Computed values

r²SCAN+rVV10 run on La₈Ru₃I₄ (R3̄m) finished: ΔHf = -0.90 eV atom⁻¹